Calculated properties

At the DD-r2SCAN level, a Pb dopant on a Si site in low quartz (silica) (total magnetic moment 1 μB for q = -1 and 0 μB for q = -2) shows a ΔQ (-1/-2) of 11.38 amu^½ Å and a maximum atomic displacement between charge states -1 and -2 of 1.16 Å. At the DD-r2SCAN level, Ge on N's site in beta-Si3N4 (space group P63/m) (on the N site with 3 Si neighbours at a mean 1.73 Å, net spin 0 μB at charge +3 and 1 μB at charge +2, in a metastable form at charge +3) (remark: one charge is never the lowest (negative U)) shows a ΔQ (+3/+2) of 4.71 amu^½ Å and a maximum atomic displacement between charge states +3 and +2 of 0.64 Å. According to HSE06, a Ca dopant on a Ga site in gallium nitride (GaN) (total magnetic moment 1 μB for q = 0 and 0 μB for q = -1) has a ΔQ (0/-1) of 1.91 amu^½ Å and a maximum atomic displacement between charge states 0 and -1 of 0.14 Å. According to r²SCAN, an Al dopant on a Hf site paired with the H interstitial in monoclinic hafnium oxide (space group P21/c, monoclinic) (total magnetic moment 1 μB for q = +1 and 0 μB for q = 0) (remark: the same atoms are lower as another defect; one charge would lose its carrier to a band) has a ΔQ (+1/0) of 2.39 amu^½ Å and a maximum atomic displacement between charge states +1 and 0 of 0.14 Å. At the HSE06 level, interstitial H near the interface of amorphous Al2O3 on amorphous InGa3Zn2O8 (3.0 Å into the amorphous InGa3Zn2O8 from interface 2, bonded to 1 O at charge +1, bonded to 1 Ga + 1 In at charge -1) (remark: one site in one model; one charge is only metastable; the glass itself may hold the carrier; not converged with the cell's size; its depth differs with its charge; this method missed its lab check; includes rebonding) shows a ΔQ (+1/-1) of 16.5 amu^½ Å. At the HSE06 level, the As interstitial in silicon (Si) (total magnetic moment 1 μB for q = 0 and 0 μB for q = -1) shows a ΔQ (0/-1) of 5.64 amu^½ Å and a maximum atomic displacement between charge states 0 and -1 of 0.62 Å. At the HSE06 level, C on Si's site next to a vacancy of Si in zinc-blende SiGe (space group F-43m) (an ordered alloy, net spin 1 μB at charge +1 and 0 μB at charge 0) (remark: the same atoms are lower as another defect; the spin is unsure; may be a broken-symmetry spin state) shows a ΔQ (+1/0) of 4.54 amu^½ Å and a maximum atomic displacement between charge states +1 and 0 of 0.33 Å. According to HSE06, Bi on In's site in bixbyite In2O3 (space group Ia-3) (on the In site with 6 O neighbours at a mean 2.19 Å, net spin 1 μB at charge +1 and 0 μB at charge 0) has a ΔQ (+1/0) of 1.41 amu^½ Å and a maximum atomic displacement between charge states +1 and 0 of 0.11 Å. According to HSE06, an O vacancy near the interface between monoclinic HfO2(001) and amorphous SiO2, HfO2 on top (within a-SiO2, 1.9 Å beyond interface 2, first shell of 2 Si) (remark: one site in one model; a nearby site is lower; a lower state of another sort isn't counted; this method missed its lab check; includes rebonding) has a ΔQ (+2/0) of 19.3 amu^½ Å. According to HSE06, interstitial H near the interface of SiO2 on Si(111) (1.2 Å into the amorphous SiO2 from interface 2, bonded to 1 O at charge +1, bonded to 1 Si at charge -1) (remark: one site in one model; this method missed its lab check; includes rebonding) has a ΔQ (+1/-1) of 8.1 amu^½ Å. According to DD-r2SCAN, Zn on In's site in InGaZnO4 (space group P2/m) (with its cations ordered, on the In site with 6 O neighbours at a mean 2.19 Å, net spin 1 μB at charge 0 and 0 μB at charge -1, in a metastable form at charge -1) has a ΔQ (0/-1) of 3.66 amu^½ Å and a maximum atomic displacement between charge states 0 and -1 of 0.23 Å. At the HISS level, the Ti interstitial in 4H-silicon carbide (total magnetic moment 1 μB for q = +3 and 2 μB for q = +2) shows a ΔQ (+3/+2) of 1.11 amu^½ Å and a maximum atomic displacement between charge states +3 and +2 of 0.12 Å.